{"compound": "orthorhombic MgSc3Pt2", "space_group": "Pmc21, No. 26", "system": "neutral vacant platinum site (Va(Pt)) (next to 4 Mg and 5 Sc), 24-site supercell, all Δμ = 0 relative to the elemental phases", "method": "PET-OMAD-S (machine-learned potential)", "defect formation energy [eV]": 3.1}
{"compound": "monoclinic Sb4Se3", "space_group": "C2/m, No. 12", "system": "substitutional chlorine on the selenium site (Cl(Se)) (site 3 of 3), site fraction 1/18", "method": "TM", "remark": "doubtful: it includes the strain energy of another functional's geometry", "substitution energy [eV]": -0.1}
{"compound": "akimotoite (MgSiO3)", "space_group": "R-3, No. 148", "system": "substitutional palladium on the magnesium site (Pd(Mg)), site fraction 1/8", "method": "mBEEF", "remark": "doubtful: it includes the strain energy of another functional's geometry", "substitution energy [eV]": 6.6}
{"compound": "tetragonal TaCo2Al5 (100) surface", "space_group": "I4/mmm, No. 139", "system": "d_slab = 3.9 Å", "method": "HSE03", "remark": "doubtful", "work function [eV]": 4.4}
{"compound": "monoclinic ZrTiTe4", "space_group": "P2/m, No. 10", "method": "HSE06+D3(BJ)", "density of states within about 0.4 eV of the Fermi level [states/eV per atom]": 0.256}
{"compound": "tetragonal MnPt14Pd", "space_group": "P4/mmm, No. 123", "system": "neutral vacant platinum site (Va(Pt)) (site 3 of 5), 32 atoms per supercell", "method": "r2SCAN+rVV10", "density of states within about 0.4 eV of the Fermi level [states/eV per atom]": 1.242, "spin polarisation near the Fermi level [%]": 5.23, "net spin moment of the cell [μB]": 9.479, "largest spin moment on one atom [μB]": 4.178}
{"compound": "tetragonal Ir4CoAl5 (110) surface", "space_group": "P4/mmm, No. 123", "system": "d_slab = 8.4 Å", "method": "PBEsol", "net moment [μB per atom]": 0.0}
{"compound": "HgInPSe", "space_group": "R3m", "system": "(11-20) surface, 8.4 Å film", "method": "r2SCAN", "ionization potential [eV]": 5.7}
{"compound": "pyroxene-type BiGaO3 (001) surface", "system": "d_slab = 14.9 Å", "method": "HSE06", "theoretical smallest direct gap [eV]": 3.008}
{"compound": "zinc-blende HgSe", "space_group": "F-43m", "system": "Sn substituting for Se, 6.25% Sn", "method": "r2SCAN+D3(BJ)", "remark": "doubtful: the moment doesn't fit the electron count, so bands are partly filled on this k-mesh", "theoretical gap between filled and empty levels [eV]": 0.000}
{"compound": "rhombohedral ScCl", "space_group": "R-3m, No. 166", "system": "sheet, 1L nanosheet", "method": "r2SCAN+D3(BJ)", "work function [eV]": 4.4}
{"compound": "tetragonal TaPt14Cu", "space_group": "P4/mmm, No. 123", "system": "substitutional aluminum on the platinum site (Al(Pt)) (site 5 of 5), doped with 7.14% aluminum", "method": "r2SCAN+SOC", "density of states within about 0.4 eV of the Fermi level [states/eV per atom]": 0.763}
{"compound": "orthorhombic Mn6Co5Ge", "space_group": "Cmmm, No. 65", "method": "PBEsol", "lattice constant a [Å]": 4.019, "lattice constant b [Å]": 12.06, "lattice constant c [Å]": 5.700, "density [g/cm³]": 8.377, "mean distance to the nearest neighbour [Å]": 2.439, "mean distance from Co to its 8 nearest neighbours [Å]": 2.458}
{"compound": "tetragonal CuSn4", "space_group": "P4/nbm, No. 125", "method": "PET-OMat-S (machine-learned potential)", "bulk modulus [GPa]": 45}
{"compound": "tetragonal Sc5ZrRh4", "space_group": "P4/mmm, No. 123", "method": "PET-OMat-S (machine-learned potential)", "bulk modulus [GPa]": 110}
{"compound": "trigonal SrAl2H2 (11-20) surface", "space_group": "P-3m1, No. 164", "system": "d_slab = 9.0 Å", "method": "PET-MAD-S 1.6 (machine-learned potential)", "surface energy [J/m²]": 1.0}